Computed values

Formula	Case	Method	Remark	E_B(Ti 2p3/2) (adsorbate-free surface E_vac = 0, calibrated to one experimental line) [eV]
bare anatase TiO2(101)	surface Ti atom (bonded to 5 O, and to O of the adsorbate; 0.7 Å below the adsorbate-free surface's top heavy atom) beside intact adsorbed H2O2, coverage 0.86 per nm²	HSE06 ΔSCF on r2SCAN+rVV10 geometries	its calibration, in a metal, may not carry over; less sure for a transition metal in a compound	463.70